DFT results

AgBiS2 (space group R-3m, #166); DFT (PBE); calculated band gap: 0.4 eV; vs experiment: AgBiS2 (phase not stated): band gap 0.9 eV (reflectivity)
galena (PbS) (space group Fm-3m, #225), +3% biaxial strain in (001), no Poisson relaxation; r2SCAN meta-GGA; calculated band gap: 0.9 eV; vs experiment: unstrained PbS (NaCl type, Fm-3m): band gap 0.42 eV
RuNi (space group R-3m, #166); DFT (PBEsol); calculated band gap: 0.0 eV
antifluorite Li2S; HSE06 hybrid DFT; calculated band gap: 4.4 eV
In2AlN3 (space group P-3m1, #164), uniaxial [0001] strain of -1.2%; GLLB-SC; calculated band gap: 2.2 eV
BeZn2S3 (space group P3m1, #156), biaxial ε_∥ = +1%, (10-10) plane; DFT (PBEsol); calculated band gap: 2.6 eV
ordered In0.5Al0.5N (space group R3m, #160), +1% biaxial strain in (0001), no Poisson relaxation; DFT (PBEsol); calculated band gap: 0.8 eV; vs experiment: In0.5Al0.5N (alloy, wurtzite, P63mc): optical gap 2.56 eV (film, sputtered on sapphire, degenerate n-type 10^20-10^21 cm-3, Burstein-Moss shifted)
KScTe2 (space group R-3m, #166); HSE06 hybrid DFT; calculated band gap: 1.5 eV